Computed values

A Sn atom occupying a Ga lattice site in luzonite Ga$_3$AlAs$_4$ [P-43m] (alloy with an ordered atomic arrangement) was studied in r²SCAN with HSE06 band edges + a hydrogenic model with r²SCAN's band mass (remark: this method missed its lab check), where its transition level above valence band (+1/0) equals 1.66 eV and its transition level below conduction band (+1/0) equals 0.01 eV.
Ge (Fd-3m) doped with 1.56 at.% substitutional Mg (6.8×10²⁰ cm⁻³) (periodically repeated neutral dopants, lattice constants fixed at the undoped r2SCAN values, no SOC, L-point conduction band edge) was studied in LAK on r²SCAN geometries (remark: the same calculation in HSE06 missed its lab check), where its rise of the absorption edge (undoped host with as many holes in rigid bands) equals 0.877 eV, its optical effective mass (undoped host with as many holes in rigid bands) equals 0.327 m_e and its unscreened plasma energy (undoped host with as many holes in rigid bands) equals 2.40 eV.
Within HSE06 (relaxed in HSE06) + transition-state theory with r²SCAN prefactors, H_i in a-In-Si-O (In:Si = 14:1) (152-atom supercell, sample 6) (remark: a learned potential made the glass; the activation energy is too high, to judge by measurements on In-Ga-Zn oxides) is found to have an activation energy of the defect's diffusivity (charge +1, 100 to 400 °C) of 1.31 eV and a log10 of the diffusivity's Arrhenius prefactor in cm²/s (charge +1, 100 to 400 °C) of -1.1.
Within LAK on r²SCAN geometries, heavily antimony-doped ZnTe (F-43m, 1.1×10²¹ dopant atoms/cm³ on 6.25% of the tellurium sites) (neutral dopants in a periodic supercell, lattice constants fixed at the undoped r2SCAN+rVV10 values, without SOC) (remark: not checked against measurements) is found to have a number of free holes per dopant of 1.
Within rev-vdW-DF2, the surface reaction SiCl* + H* → HCl* + Si* on the Rh(100) surface (remark: this method missed its lab check; the path's real top is probably higher; probably too high; only an estimate, as no saddle converged; a reactant or product has no intact minimum) is found to have an activation barrier from the separately adsorbed reactants of 1.80 eV.
a neighbouring Nb_Mo + O_Te defect pair in a free-standing 2H-MoTe$_2$ monolayer was studied in HSE06 (remark: such sites, shapes and spins missed their lab check), where its net spin moment (charge +1) equals 0.0 μB, its distance from the Nb atom to its nearest neighbour, O (charge +1) equals 1.95 Å, its Bader charge of the Nb atom (charge +1) equals 1.48 e, its distance from the O atom to its nearest neighbour, Nb (charge +1) equals 1.95 Å, its Bader charge of the O atom (charge +1) equals -1.17 e and its net spin moment (charge 0) equals 1 μB.
an extra Ag atom in organosilicate glass (SiCOH) with CH2 as a quarter of its bridges (charge 0, mean over cells' lowest sites) was studied in r2SCAN (remark: this method missed its lab check; the glass is a bond-switching model), where its distance from Ag to its nearest atom equals 2.77 Å.
Within PBE0-D3(BJ)/SMD//B3LYP-D4 with no outer waters, the aqueous conversion of [Sn(C2H7O7P2)(H2O)4]⁺ (roughly square pyramidal, singlet, ligand bound by 1 phosphoryl O, protonated at alcohol O and phosphoryl O ×3) to [Sn(C2H7O7P2)(H2O)3]⁺ (seesaw, singlet, ligand bound by 1 phosphoryl O, protonated at alcohol O and phosphoryl O ×3) (balanced by liquid water; ligand, in any protonation state: 1-hydroxyethane-1,1-diphosphonate) (remark: not checked against measurements) is found to have a standard Gibbs energy change at 25 °C of -4.0 kJ/mol.